Simulation summary

Task: estimate the PET-OMAD-S+D3(BJ) (machine-learned potential) result for LiYSSe [No. 160].
Answer: C$_{44}$ 29.48 GPa, ν (Hill average) 0.235, v$_L$ (polycrystal) 4.777 km/s, isotropic aggregate V$_S$ 2.811 km/s and θ$_D$^el 342.7 K

Task: estimate the PBEsol result for MgGd$_3$O [No. 221] (remark: not the ground state).
Answer: C$_{44}$ 43.33 GPa, maximum spin magnetic moment on a single atom 6.959 Bohr magnetons, ν (Hill average) 0.244, v$_L$ (polycrystal) 4.037 km/s, isotropic aggregate V$_S$ 2.347 km/s and θ$_D$^el 275.0 K

Task: estimate the MACE-MPA-0 (machine-learned potential) result for W$_4$Nb$_3$ [No. 160].
Answer: C$_{44}$ 125.8 GPa, ν (Hill average) 0.350, v$_L$ (polycrystal) 5.444 km/s, isotropic aggregate V$_S$ 2.612 km/s and θ$_D$^el 340.7 K

Q: What does SevenNet-0 (machine-learned potential) give for ScIr$_2$Ga$_4$ [No. 166]?
A: The C$_{44}$ is 19.69 GPa, the ν (Hill average) is 0.423, the v$_L$ (polycrystal) is 4.090 km/s, the isotropic aggregate V$_S$ is 1.497 km/s and the θ$_D$^el is 199.0 K.

Q: What does PET-OMAD-S (machine-learned potential) give for MgCdRh2N2 [P4/mmm]?
A: The C$_{44}$ is 46.64 GPa, the ν (Hill average) is 0.370, the v$_L$ (polycrystal) is 5.137 km/s, the isotropic aggregate V$_S$ is 2.333 km/s and the θ$_D$^el is 332.2 K.

Q: What does PET-OMAD-S (machine-learned potential) give for Ta2MoSi2 [P4/mbm]?
A: The C$_{44}$ is 135.4 GPa, the ν (Hill average) is 0.272, the v$_L$ (polycrystal) is 5.666 km/s, the isotropic aggregate V$_S$ is 3.169 km/s and the θ$_D$^el is 425.9 K.

Q: What does PET-OMat-S (machine-learned potential) give for Ti2Mo2Ru [I4/mmm]?
A: The C$_{44}$ is 75.06 GPa, the ν (Hill average) is 0.307, the v$_L$ (polycrystal) is 6.178 km/s, the isotropic aggregate V$_S$ is 3.261 km/s and the θ$_D$^el is 436.8 K.

Task: estimate the EAM (force field) result for CoPt$_8$ [No. 139].
Answer: C$_{44}$ 92.56 GPa, ν (Hill average) 0.382, v$_L$ (polycrystal) 4.337 km/s, isotropic aggregate V$_S$ 1.894 km/s and θ$_D$^el 260.8 K

Q: What does SevenNet-l3i5 (machine-learned potential) give for CaRhAl5 [P4/mmm]?
A: The C$_{44}$ is 42.36 GPa, the ν (Hill average) is 0.304, the v$_L$ (polycrystal) is 6.040 km/s, the isotropic aggregate V$_S$ is 3.203 km/s and the θ$_D$^el is 402.2 K.

Task: estimate the PET-OMAD-S (machine-learned potential) result for Zn$_2$ZrTi [No. 99].
Answer: C$_{44}$ 74.96 GPa, ν (Hill average) 0.298, v$_L$ (polycrystal) 4.886 km/s, isotropic aggregate V$_S$ 2.619 km/s and θ$_D$^el 341.5 K

Task: estimate the MACE-MPA-0 (machine-learned potential) result for YCuAl$_5$ [No. 123].
Answer: C$_{44}$ 55.41 GPa, ν (Hill average) 0.209, v$_L$ (polycrystal) 6.437 km/s, isotropic aggregate V$_S$ 3.903 km/s and θ$_D$^el 490.5 K

Task: estimate the MACE-MPA-0 (machine-learned potential) result for ZrIr$_2$Ga [No. 123].
Answer: C$_{44}$ 71.19 GPa, ν (Hill average) 0.334, v$_L$ (polycrystal) 4.611 km/s, isotropic aggregate V$_S$ 2.302 km/s and θ$_D$^el 305.6 K

Task: estimate the SevenNet-l3i5 (machine-learned potential) result for Al2GeS [I-42d].
Answer: C$_{44}$ 20.01 GPa, ν (Hill average) 0.374, v$_L$ (polycrystal) 5.552 km/s, isotropic aggregate V$_S$ 2.490 km/s and θ$_D$^el 294.7 K

Q: What does HSE06 give for LiRuBr$_6$ [No. 148] (remark: not the ground state)?
A: The C$_{44}$ is 5.20 GPa, the maximum spin magnetic moment on a single atom is 1.993 Bohr magnetons, the ν (Hill average) is 0.293, the v$_L$ (polycrystal) is 2.221 km/s, the isotropic aggregate V$_S$ is 1.202 km/s and the θ$_D$^el is 131.9 K.

Q: What does MACE-MPA-0 (machine-learned potential) give for SrNiZnGa [R3m]?
A: The C$_{44}$ is 9.84 GPa, the ν (Hill average) is 0.314, the v$_L$ (polycrystal) is 3.710 km/s, the isotropic aggregate V$_S$ is 1.931 km/s and the θ$_D$^el is 229.1 K.

Q: What does EAM (force field) give for PtAgCu$_6$ [No. 123]?
A: The C$_{44}$ is 48.91 GPa, the ν (Hill average) is 0.358, the v$_L$ (polycrystal) is 3.489 km/s, the isotropic aggregate V$_S$ is 1.642 km/s and the θ$_D$^el is 235.5 K.

Task: estimate the PET-OMat-S (machine-learned potential) result for In$_4$Ga$_2$N$_5$As [No. 156].
Answer: C$_{44}$ 34.76 GPa, ν (Hill average) 0.335, estimated Vickers hardness (empirical correlation) 5.720 GPa, v$_L$ (polycrystal) 4.916 km/s, isotropic aggregate V$_S$ 2.447 km/s and θ$_D$^el 322.7 K

Q: What does PET-OMAD-S (machine-learned potential) give for In3Ga2As4P [R3m]?
A: The C$_{44}$ is 25.44 GPa, the ν (Hill average) is 0.286, the estimated Vickers hardness (empirical correlation) is 4.438 GPa, the v$_L$ (polycrystal) is 4.301 km/s, the isotropic aggregate V$_S$ is 2.354 km/s and the θ$_D$^el is 265.5 K.

Experiment gives ZrO2 (P42/nmc) a Poisson's ratio of 0.31 (tetragonal, TZP ceramic). Experiment gives ZrO2 (phase not stated) a longitudinal speed of sound of 7020 m/s (ceramic, sample density 5.70 g/cm3) and a transverse speed of sound of 3660 m/s (ceramic, sample density 5.70 g/cm3).
Q: What does PET-OMAD-S (machine-learned potential) give for tetragonal zirconium(IV) oxide?
A: The C$_{44}$ is 40.82 GPa, the ν (Hill average) is 0.308, the v$_L$ (polycrystal) is 6.865 km/s, the isotropic aggregate V$_S$ is 3.617 km/s and the θ$_D$^el is 540.0 K.

Q: What does LDA give for PtPb$_2$ [No. 225]?
A: The C$_{44}$ is 9.69 GPa, the ν (Hill average) is 0.418, the v$_L$ (polycrystal) is 2.864 km/s, the isotropic aggregate V$_S$ is 1.073 km/s and the θ$_D$^el is 124.3 K.

Q: What does PET-OMat-S (machine-learned potential) give for AuCuZnAl [No. 99]?
A: The C$_{44}$ is 56.87 GPa and the ν (Hill average) is 0.407.

Q: What does MACE-MPA-0 (machine-learned potential) give for GaCoF$_6$ [No. 148]?
A: The C$_{44}$ is 54.00 GPa, the ν (Hill average) is 0.128, the v$_L$ (polycrystal) is 5.123 km/s, the isotropic aggregate V$_S$ is 3.346 km/s and the θ$_D$^el is 460.3 K.

Q: What does PET-OMAD-S (machine-learned potential) give for In$_2$NAs [No. 115]?
A: The C$_{44}$ is 35.35 GPa, the ν (Hill average) is 0.354, the estimated Vickers hardness (empirical correlation) is 4.101 GPa, the v$_L$ (polycrystal) is 4.375 km/s, the isotropic aggregate V$_S$ is 2.080 km/s and the θ$_D$^el is 252.2 K.

Task: estimate the PBEsol result for In$_2$Al$_4$P$_3$Sb$_3$ [No. 156].
Answer: C$_{44}$ 25.22 GPa, ν (Hill average) 0.291, estimated Vickers hardness (empirical correlation) 4.292 GPa, v$_L$ (polycrystal) 4.790 km/s, isotropic aggregate V$_S$ 2.602 km/s and θ$_D$^el 290.9 K

Q: What does PBEsol give for Rb$_2$Cu$_2$SeTe [No. 187]?
A: The C$_{44}$ is 15.06 GPa, the ν (Hill average) is 0.256, the v$_L$ (polycrystal) is 3.524 km/s, the isotropic aggregate V$_S$ is 2.017 km/s and the θ$_D$^el is 220.2 K.

Q: What does PET-OMat-S (machine-learned potential) give for RbAgSnCl6 [P312]?
A: The C$_{44}$ is 4.57 GPa, the ν (Hill average) is 0.368, the v$_L$ (polycrystal) is 2.359 km/s, the isotropic aggregate V$_S$ is 1.077 km/s and the θ$_D$^el is 112.2 K.

Task: estimate the PET-OMAD-S (machine-learned potential) result for MgCd$_2$SeTe$_2$ [No. 156].
Answer: C$_{44}$ 11.29 GPa, ν (Hill average) 0.354, v$_L$ (polycrystal) 3.366 km/s, isotropic aggregate V$_S$ 1.600 km/s and θ$_D$^el 169.5 K

Q: What does PBEsol give for Ni$_5$ZnSe [No. 123]?
A: The C$_{44}$ is 97.23 GPa, the ν (Hill average) is 0.331, the v$_L$ (polycrystal) is 5.598 km/s, the isotropic aggregate V$_S$ is 2.812 km/s and the θ$_D$^el is 411.9 K.

Q: What does PET-OMAD-S (machine-learned potential) give for Li$_4$BaSb$_2$ [No. 166]?
A: The C$_{44}$ is 16.44 GPa, the ν (Hill average) is 0.206, the v$_L$ (polycrystal) is 3.854 km/s, the isotropic aggregate V$_S$ is 2.345 km/s and the θ$_D$^el is 267.8 K.

Task: estimate the PET-OMAD-S (machine-learned potential) result for Hf2TiN2 [R-3m].
Answer: C$_{44}$ 117.9 GPa, ν (Hill average) 0.248, v$_L$ (polycrystal) 5.607 km/s, isotropic aggregate V$_S$ 3.248 km/s and θ$_D$^el 459.9 K

Task: estimate the MACE-MPA-0 (machine-learned potential) result for Li$_3$Lu$_2$ScSe$_6$ [No. 162].
Answer: C$_{44}$ 14.51 GPa, ν (Hill average) 0.255, v$_L$ (polycrystal) 3.697 km/s, isotropic aggregate V$_S$ 2.121 km/s and θ$_D$^el 250.3 K

Task: estimate the PET-OMat-S+D3(BJ) (machine-learned potential) result for Te$_4$AsP$_3$I$_4$ [No. 156].
Answer: C$_{44}$ 10.00 GPa, largest normal-mode wavenumber at the simulation cell's Brillouin-zone center 303.1 cm⁻¹, ΔH$_{mix}$ relative to TeAsI (P3m1) and TePI (P3m1) 0.28 meV per atom and ν (Hill average) 0.274